First-principles data

TiMoS2Se2 (P-6m2), Cl substituting for S, 1 in 8 by optB88-vdW -> density of states within about 0.4 eV of the Fermi level 0.400 states/eV per atom